Within PBEsol on HSE06 geometries, a defect pair of Pt on a lattice site and Te on a lattice site in diamond cubic elemental silicon (charge +1, spin 1/2, about Cs symmetry, nucleus: Pt with 3 Si at 2.32 to 2.33 Å and 1 Te at 2.59 Å, part of the defect and with the most spin) (remark: transition-metal guests' couplings missed their lab check; the orbital term is left out, and may be large) is found to have an axial component (A∥ − A_iso)/2 of the ¹⁹⁵Pt hyperfine tensor of 198 MHz.

Within HSE06, Pt on a lattice site in cubic C (carbon) [Fd-3m, No. 227] (charge -1, spin 3/2, about Td symmetry, nucleus: Pt with 4 C at 1.88 Å, part of the defect and with the most spin) (remark: transition-metal guests' couplings missed their lab check; the orbital term is left out, and may be large) is found to have an axial component (A∥ − A_iso)/2 of the ¹⁹⁵Pt hyperfine tensor of 0.00 MHz.

A Pt-for-Ti substitution in tetragonal strontium titanium oxide [I4/mcm, No. 140] (charge -1, spin 1/2, about C1 symmetry, nucleus: Pt with 6 O at 2.00 to 2.17 Å, part of the defect and with the most spin) was studied in HSE06 (remark: transition-metal guests' couplings missed their lab check; some of the distortion may be the host's own; the orbital term is left out, and may be large), where its axial component (A∥ − A_iso)/2 of the ¹⁹⁵Pt hyperfine tensor equals 251 MHz.

A Pt-for-Zr substitution in m-zirconium oxide (charge -3, spin 1/2, about C1 symmetry, nucleus: Pt with 4 O at 2.02 to 2.33 Å and 1 Zr at 2.79 Å, part of the defect and with the most spin) was studied in HSE06 (remark: transition-metal guests' couplings missed their lab check; this charge is never the stable one; the orbital term is left out, and may be large), where its axial component (A∥ − A_iso)/2 of the ¹⁹⁵Pt hyperfine tensor equals -227 MHz.